First-principles data

According to r2SCAN meta-GGA, an In atom (with a share of the trapped electrons; neighbours O at 2.15, 2.21, 2.22, 2.28 and 2.59 Å; nearest metal In at 2.96 Å; 1.9 Å from the defect) at an O vacancy (charge 0; the missing O was bonded to 2 In and 1 Zn; nearest metals In at 1.8 Å, In at 1.9 Å, Zn at 2.0 Å, Ga at 3.0 Å and Zn at 3.4 Å) in InGaZnO<sub>4</sub> quenched into the amorphous state at 3 K ps⁻¹ (remark: a learned potential made the glass) has a change in atomic-sphere s occupancy Δn<sub>s</sub> (same atom, with the defect minus without) of 0.08.